Computed values

r2SCAN+U predicts that Mn7 O24 P6 [P1̄] (remark: without scattering by spins) has an a-axis lattice thermal conductivity κ_lat at 300 K (r2SCAN+U, phonon BTE) of 1.70 W m⁻¹ K⁻¹, a lattice thermal conductivity along the b axis at 300 K (BTE, r2SCAN+U) of 1.14 W m⁻¹ K⁻¹, a κph ∥ c (300 K, BTE, r2SCAN with Hubbard U) of 1.28 W m⁻¹ K⁻¹, a lattice thermal conductivity along the most conductive direction at 300 K (BTE, r2SCAN+U) of 1.72 W m⁻¹ K⁻¹ and a r2SCAN+U BTE mean phonon thermal conductivity at 300 K neglecting phonon-isotope scattering of 1.32 W m⁻¹ K⁻¹.
r²SCAN gives Nb6 Sn6 Tb1 [P6/mmm] a heat of formation of -0.36 eV per atom.
phonons at Γ and the response to a field (r2SCAN+rVV10) gives Cu2 Ge1 S3 Te1 Zn1 [Cm] (temperature: 900, carriers: electrons, doping: 19) an εs (AMSET input) of 12.0 and an effective POP energy of 33 meV.
r²SCAN predicts that Hf3Sn [Cmcm] has a V/N of 21.4 Å³/atom.
GGA-PBEsol predicts that Hf1 N2 Zr1 [R3̄m] has a bulk modulus of 276 GPa.
r²SCAN gives Tl2Ba3O6 [I4/mmm] a V/N of 18.4 Å³/atom.
r2SCAN+rVV10 predicts that alpha-SrSiO3 [C2/c] has a maximum M2 (longitudinal acoustic mode) of 0.87 10⁻¹⁵ s³/kg, a maximum Brillouin figure of merit n⁷p²/(ρv) of 46.1 10⁻⁹ m² s/kg, a pressure coefficient of the mean refractive index of 3.55 10⁻³ per GPa and a largest stress-optical coefficient of 3.17 per TPa.
r²SCAN predicts that the (041) surface of Mg5Cd6 [Cmmm] has a γ_surf of 0.62 J/m².
Meep, on r2SCAN predicts that Cu1 La1 [Pnma] has a wire-grid extinction ratio (ER) at λ = 248 nm of 19.7 dB and a transmission of the wire grid at 248 nm of 45 %.
HSE gives Ca2 Na2 Nb5 O16 Rb1 [P4/mmm] a V/N of 13.5 Å³/atom.
r²SCAN gives Li1 Mg1 Na1 S2 [P3m1] a heat of formation of -1.53 eV per atom.
r2SCAN, intrinsic part, bands filled at 300 K gives Ba3 O12 Ta4 [Im3̄m] an unconventional spin Hall conductivity (r²SCAN, spin polarisation along the spin flow) of 0 ħ/e S/cm and a spin-Hall conductivity (SHC) at the r²SCAN level of -58 ħ/e S/cm.
linear response in r2SCAN predicts that Al1 Lu1 Pt1 [P6̄2m] has a total EPC strength of 0.41.
r²SCAN predicts that Al2 Be1 N4 Si1 [I4̄2m] has an electron–phonon contribution to dE_g/dT near 300 K (r2SCAN phonons, no thermal expansion) of -0.292 meV/K.
r²SCAN predicts that HgZn2Te3 [Cc] has an EPC constant λ at a p-type doping level of 0.1 holes/atom (r2SCAN) of 0.25, an Allen–Dynes log-average phonon frequency (0.1 holes/atom, r2SCAN) of 7.4 meV, a superconducting Tc from an anisotropic r2SCAN calculation at a hole concentration of 0.1 per atom of 0.0 K and a r2SCAN-calculated critical temperature for superconductivity at a hole doping level of 0.1 per atom of 0.0 K.
Boltzmann equation in r2SCAN gives Mg1 Rb2 Si1 Te4 [I4̄2m] a wave-like tunneling fraction of the lattice thermal conductivity at 300 K from the Boltzmann transport equation with r2SCAN of 8.43 %, a κL,max/κL,min at 300 K (r2SCAN, BTE) of 2.39, a smallest principal value of the lattice thermal conductivity tensor at 300 K from the Boltzmann transport equation with r²SCAN of 0.64 W m⁻¹ K⁻¹, a ⟨Γ/ω⟩ (phonon BTE, r2SCAN, 300 K) of 2.39 % and an average lattice thermal conductivity at 300 K from the Boltzmann transport equation with r2SCAN of 0.93 W m⁻¹ K⁻¹.
r2SCAN+DMFT at 600 K with a fixed double counting predicts that Er3 Fe4 Ge4 [Immm] has a change in resistivity ρ on lowering the assumed scattering rate from Γ to Γ/10 of 7 % and a paramagnetic DMFT electronic thermal conductivity at 600 K of 7.3 W m⁻¹ K⁻¹.
r²SCAN gives Ba1 Sn1 Zn1 [P6₃/mmc] a mass per unit volume of 5.61 g/cm³, an E_compound − E_competing phases of -22 meV/atom, a cohesion energy of 2.89 eV per atom and an electronic density of states at the Fermi level N(EF) of 0.16 per eV per atom.
DD-r2SCANH with spin-orbit coupling gives kyawthuite (BiSbO₄) a calculated electronic band gap of 4.84 eV.
HSE predicts that Gd1 O8 P2 Tb1 [I4̄m2] has a heat of formation of -3.16 eV per atom.
Ziman's formula (on r2SCAN's electron-phonon coupling, with PBEsol's spin-orbit correction) predicts that Hg1 N1 Sc2 [Cmcm] has a relative increase in electron-phonon resistivity with temperature at 300 K in r²SCAN (spin-orbit correction included, if any) of 0.425 % per K.
r2SCAN+rVV10 gives Bi1 C1 Ti3 [Pm3̄m] a mass per unit volume of 7.71 g/cm³, an E_compound − E_competing phases of 149 meV/atom, a cohesion energy of 5.47 eV per atom and an electronic density of states at the Fermi level N(EF) of 0.92 per eV per atom.
r2SCAN+rVV10 gives O3 Pb1 Sn1 [R3̄] a lattice thermal conductivity along the a axis at 300 K from the Boltzmann transport equation with r2SCAN of 11.84 W m⁻¹ K⁻¹, a κph(300 K) parallel to b from the Peierls–Boltzmann equation at the r²SCAN level of 11.84 W m⁻¹ K⁻¹, a c-axis lattice thermal conductivity at 300 K from the Boltzmann transport equation with r2SCAN of 1.99 W m⁻¹ K⁻¹, a phonon mean-free-path at a normalised accumulated thermal conductivity of 0.5 at 300 K (Peierls–Boltzmann equation, r²SCAN) of 70.4 nm, a direction-averaged phonon thermal conductivity of the isotopically pure crystal at 300 K from the Boltzmann transport equation with r2SCAN of 8.61 W m⁻¹ K⁻¹ and a four-phonon (4ph) share of scattering among the phonons responsible for heat transport at 300 K from the Peierls–Boltzmann equation in r2SCAN of 3.7 %.
r2SCAN+rVV10, harmonic gives Ba1 O3 Zn2 [Cmc2₁] a min ω_opt(Γ) (r2SCAN, < 0 if imaginary) of 62 cm-1, a r2SCAN maximum zone-center phonon frequency without the nonanalytic correction of 591 cm-1, a lowest phonon frequency at cell-doubling wave vectors from r2SCAN (negative values denote imaginary modes) of -22 cm-1, a softest unstable phonon frequency calculated with the r2SCAN functional (negative, or 0 if there is none) of -22 cm-1 and a maximum phonon wavenumber at the r2SCAN level of 599 cm-1.
r²SCAN gives the (101) surface plane of Hf1 N4 Zr2 [Pnma] a γ_surf of 1.70 J/m².
HSE predicts that Lu2 O6 U1 [Immm] has a V/N of 12.0 Å³/atom.
r2SCAN+rVV10 predicts that parkerite (Ni₃Bi₂S₂) has a transport spin polarisation Pt (negative for minority spin) of 0.00 %, a root-mean-square Fermi speed ⟨v_F²⟩^(1/2) of 5.83 10⁵ m/s, a lowest Drude plasma frequency in any crystal direction of 3.22 eV, a bulk resistivity times mean free path, ρ0λ of 21.3 10⁻¹⁶ Ω m², a ρλ along the best axis of 17.0 10⁻¹⁶ Ω m² and a ρ0λ along the worst transport axis of 30.0 10⁻¹⁶ Ω m².
HSE gives HgIn2O4 [Fd-3m] a calculated minimum direct band gap of 1.72 eV, a mass per unit volume of 8.27 g/cm³ and an E_compound − E_competing phases of 14 meV/atom.
r2SCAN+U predicts that the (110) surface plane of B1 F5 Ni1 [C2/c] has an ionization potential (IP) of 9.55 eV.
r²SCAN gives Cu1 Ge3 Sr1 [I4mm] a net magnetization of 0.00 μ_B/atom.
HSE predicts that Be1 P2 [C2/c] has a V/N of 15.7 Å³/atom.
Eliashberg theory (on r2SCAN's linear response, with PBEsol's spin-orbit correction) gives W2B [I4/m] (spin-orbit: if heavy) a coherence length ξ of the defect-free superconductor from r2SCAN, with any correction for spin-orbit interaction of 81 nm, a relative spread of the superconducting gap over the Fermi surface (r2SCAN, with any SOC correction) of 29 % and a r2SCAN λ⟨ω²⟩ with spin-orbit correction where applied of 510 meV².